NiAuAgIn in I-4m2, no. 119 | DFT-PBEsol | average volume per atom: 16.0 A^3/atom
MnAs4 in P-1 | DFT-PBEsol | average volume per atom: 17.7 A^3/atom